DFT results

When rhombohedral BaO₃Ti (space group No. 160) (+1% biaxial strain in the (0001) plane) is calculated with PBE0, the calculated smallest direct gap is 5.315 eV. In the lab, unstrained BaO3Ti (tetragonal, P4mm) shows a smallest direct gap of 3.13 eV (single crystal, 298 K, from k^2 extrapolation, optical absorption edge). When HfN₂Ti (space group No. 123) (+0.8% uniaxial strain along [110]) is calculated with PET-OMat-S (machine-learned potential), the volume is 10.8 Å³ per atom. When Mn₃S₂Se (space group No. 119) (spins ferromagnetic) is calculated with GGA-PBEsol, the formation energy is -0.29 eV per atom. We ran HSE06@PBE on HfO₅W (space group No. 107) (at 10 GPa) and found that its calculated band gap is 3.49 eV.